{"formula": "amorphous Al2O3 with 7.2 OH per nm²", "case": "reaction [C4H9O3P]H* + Mo(NtBu)2(NMe2)2 → [C4H9O3P]Mo(NtBu)2(NMe2)* + HNMe2 (Mo(NtBu)2(NMe2)2 = bis(tert-butylimido)bis(dimethylamido)molybdenum) at a full inhibitor layer of butylphosphonic acid (bound by BuPO3H2 + OH* → PC4H10O3* + H2O; 5.4 per nm²), less one molecule per cell,, 1.11 nm² cell, gas at 10 Pa", "xc": "transition-state theory on ωB97M-V//r2SCAN+rVV10", "remark": "not checked against measurements; an upper limit; one patch of a glass that a learned potential made; the reference layer relaxed to a lower form; the slab has a lower form; with estimated vibrations", "log10 of the reactive sticking probability at 250 °C": 0.0}